r2SCAN+rVV10 predicts that Pd_3/GaAs(110) (clean surface) (minimum-energy piled-up or vertical arrangement) (remark: an atom lies within the surface; the heaped form may be barely stable, or a saddle) has a shortest Pd-Pd internuclear distance in the cluster of 2.71 Å, a closest contact with a surface As atom of 2.38 Å, a net atomic charge summed over the cluster, Bader method of -0.65 e, a μ_spin(cluster), Hirshfeld of 0.0 μ_B and an E_adh, frozen free-cluster reference (positive = bound) of 8.10 eV.